| Crystal | Space group | Case | Method | Remark | Result |
|---|---|---|---|---|---|
| a-HfO2 slab with 6.7 surface OH per nm² | - | reaction O-[C3H9Si]* + HfCp(NMe2)3 → O-Hf(C5H5)(NMe2)2* + [C3H9Si]NMe2 (HfCp(NMe2)3 = (cyclopentadienyl)tris(dimethylamido)hafnium) at a full inhibitor layer of (dimethylamino)trimethylsilane (bound by SiMe3(NMe2) + H* → SiC3H9* + C2H7N; 2.5 per nm²), less one molecule per cell,, simulation cell cross-section 1.19 nm² | optB88-vdW//r2SCAN+rVV10 | not checked against measurements; from a constrained structure, not a true saddle; one patch of a glass that a learned potential made; the true top may be higher | energy of the transition state with respect to the separated reactants 0.73 eV; energy barrier with respect to the adsorbed state 2.14 eV |
| wurtzite CoO(0001) with 5.7 bridging OH per nm² (a model of cobalt's native oxide) versus amorphous SiO2 with 4.1 OH per nm² | - | initial uptake of tetraisopropoxohafnium with no inhibitor, precursor pressure of 10 Pa | transition-state theory on r2SCAN+rVV10 (no better than guessing on published processes) | this method missed its lab check on sticking probabilities; first steps on ideal surfaces, not a film's selectivity; one patch of a glass that a learned potential made; the slab has a lower form; this approach missed its lab check on selectivity; uptake on oxidised Co may be too high | log₁₀ of the uptake-rate ratio of oxidized Co to SiO2 at 150 °C 0.0; log₁₀ of the uptake-rate ratio of oxidized Co to SiO2 at 250 °C 0.0; log₁₀ of the uptake-rate ratio of oxidized Co to SiO2 at 350 °C 0.0 |
| F-substituted H:Si(100)-(2×1) (3.4 F/nm² replacing H, originally one H per dimer atom) | - | recoil ejection of F from the surface, primary knock-on atom F in the topmost position, 1 F–Si bond to the slab, directed along the normal toward vacuum, 1.18 nm² cell, 0 K | RPBE on r2SCAN geometries | the same calculation in r2SCAN missed its lab check on differences between elements' cohesive energies | single-point removal energy of neutral F with no geometry optimization 5.58 eV |
| cubic Ni | Fm-3m, No. 225 | solute Au on the (111) surface, Au substituting for a surface-layer Ni atom at the foot of the close-packed B-type step (triangular microfacet) on unreconstructed vicinal (332), terrace width 11.3 Å, one Au per 7.3 Å of step | RPBE on rescaled PBEsol geometries | - | magnetic moment on the Au atom 0.0 μ_B |
| step WBr2* + H* → WBr* + HBr* on the Si-terminated (112) facet of the tetragonal phase of WSi2 | - | - | harmonic transition-state theory on r2SCAN+rVV10//rev-vdW-DF2 | the same calculation in rev-vdW-DF2 missed its lab check on barriers; only an estimate, as no saddle converged | log10 k_fwd (s⁻¹ per site, unit coverages) at 200 °C -5.5; log10 k_fwd (s⁻¹ per site, unit coverages) at 300 °C -2.2; log10 k_fwd (s⁻¹ per site, unit coverages) at 400 °C 0.2; log10 of the reverse reaction rate per site in s⁻¹ at unit coverages and 300 °C 12.3 |
| (43-73) twin in TaN (WC prototype) | - | - | PBEsol | not checked against measurements | GBE (grain boundary energy) 2.737 J/m2 |
| magnesium–platinum neutral-atom pair in isolation | - | pair energy minus the sum of the isolated-atom energies, lowest state found | scalar-relativistic PBE0 | not checked against measurements | potential energy of interaction with the atoms 0.6 Å apart 761.1 eV; potential energy of interaction with the atoms 0.7 Å apart 448.6 eV; potential energy of interaction with the atoms 0.8 Å apart 275.3 eV |
| amorphous InGaZnO4 surface with OH at an areal density of 6.9 nm⁻² | - | surface O atom (bonded to Zn and Ga, and to Si of the adsorbate; 0.4 Å below the adsorbate-free surface's top heavy atom) beside reacted SiH(NMe2)3 (split into C6H18N3Si (on O) and H (on Ga)), surface concentration Γ = 0.86 nm⁻² | r2SCAN+rVV10 | one small patch, and a learned potential made the glass; the surface is metastable, as it has a lower form; other products may be lower | bond length d(O-Zn) 1.95 Å; bond length d(O-Ga) 2.08 Å; O–Si bond length to the adsorbate 1.65 Å |
| Co-for-Ir substitution at the Σ5 (310)[001] symmetric tilt grain boundary in IrAl of CsCl type | - | 1 solute atom per 0.85 nm² | r2SCAN | not checked against measurements | min E_seg vs. substitutional solute in bulk IrAl (E_seg < 0: segregation favored) 0.34 eV |
| a-Al2O3 slab with 7.2 surface OH per nm² | - | reaction O-H* + MoCl5 → O-MoCl4* + HCl at a full inhibitor layer of bis(dimethylamino)dimethylsilane (bound by SiMe2(NMe2)2 + H* → SiC4H12N* + C2H7N; 1.8 per nm²), 1.11 nm² surface unit cell, gas-phase pressure of 10 Pa | transition-state theory on r2SCAN+rVV10 | not checked against measurements; from a constrained structure, not a true saddle; one patch of a glass that a learned potential made; the slab has a lower form; the top may be a constrained point on the way into the layer; with estimated vibrations | Arrhenius activation energy Ea with the adsorbed state as initial state, T = 400 °C 0.27 eV; log10(ν / s⁻¹) of the reaction out of the adsorbed state at 400 °C 12.2; log k (base 10, k in s⁻¹) for the surface reaction from the adsorbed state at 400 °C 10.2; common logarithm of the rate coefficient for the reverse process (per second) at 400 °C 9.4; base-10 logarithm of the reactive sticking coefficient, 400 °C -2.4 |
| two-step (AB) thermal ALD of Rh on single-crystal Rh(111), A = RhF6, B = H2 | - | doses: 10 Pa for 2 s then 100 Pa for 10 s, with 5 s purges | a mean-field microkinetic model on r2SCAN+rVV10//rev-vdW-DF2 (worse than guessing on published processes) | this model missed its lab check; saturation is unsure, as dense layers rebuild the surface; the slab's lower magnetic state isn't used; self-limited growth | net Rh deposition per ALD cycle at 100 °C 3.5 atoms/nm²; net Rh deposition per ALD cycle at 300 °C 0.38 atoms/nm²; net Rh deposition per ALD cycle at 400 °C 0.64 atoms/nm² |
| NH2/NH-terminated amorphous Si3N4 (4.3 NH2/nm², 4.3 NH/nm²) | - | reaction N-H* + Ru(dmpd)2 → N-Ru(dmpd)* + Hdmpd (Ru(dmpd)2 = bis(2,4-dimethylpentadienyl)ruthenium) at a full inhibitor layer of acetic acid (bound by AcOH + NH2* → C2H3O2* + NH3; 4.3 per nm²), 1.16 nm² surface unit cell, gas-phase pressure of 10 Pa | transition-state theory on optB88-vdW//r2SCAN+rVV10 | not checked against measurements; a higher saddle may lie on the way; a spectator ligand has slipped on or left its metal; its edge-sharing tetrahedra may be unusually reactive; one patch of a glass that a learned potential made; the slab has a lower form; with estimated vibrations | Arrhenius activation energy Ea with the adsorbed state as initial state, T = 250 °C 3.36 eV; log k (base 10, k in s⁻¹) for the surface reaction from the adsorbed state at 250 °C -19.5; common logarithm of the rate coefficient for the reverse process (per second) at 250 °C 8.7; base-10 logarithm of the reactive sticking coefficient, 250 °C -29.6 |
| single adsorbed W atom on W(110) surface-alloyed with Bi to 25% of the top layer | - | - | r2SCAN+rVV10 | the adatom is metastable, as it's lower once it enters or rearranges the surface; the added element's arrangement is assumed | d(ad–W), shortest, most stable site 2.46 Å; perpendicular height over the clean surface's highest atom, in the most favorable site 0.70 Å; QTAIM (Bader) charge at the minimum-energy site -0.21 e; absolute Hirshfeld spin moment of the adatom at its most stable site 0.00 μ_B |
| interstitial O2 molecule in amorphous In-Ga-Zn oxide (In:Ga:Zn = 1:1:2) | - | site next to a void, relaxing at q = 0 to triplet O2 with no O–metal bonds | r2SCAN | a learned potential made the glass; not checked against measurements, and a related check on crystals missed; one site in one model | (0/2-) level's depth below the conduction band minimum 0.14 eV; (0/-) level's depth below the conduction band minimum 0.12 eV; (-/2-) level's depth below the conduction band minimum 0.17 eV |
| a single Cu adatom on bare AlN(10-10) | - | - | transition-state theory on r2SCAN+rVV10 | this method missed its lab check on barriers | single-path hopping rate in the second most favorable direction at 25 °C 3e-09 s⁻¹; single-path hopping rate in the second most favorable direction at 100 °C 5.9e-05 s⁻¹; single-path hopping rate in the second most favorable direction at 250 °C 4.7 s⁻¹; single-path hopping rate in the second most favorable direction at 400 °C 2400 s⁻¹ |
| gaseous WO2(NEtMe)2 | - | name: bis(ethylmethylamido)dioxotungsten | B2GP-PLYP-D3(BJ)//ωB97X-D3(BJ) | not checked against measurements | adiabatic ionisation energy 7.99 eV; adiabatic electron affinity 0.28 eV; VDE (anion) 1.20 eV |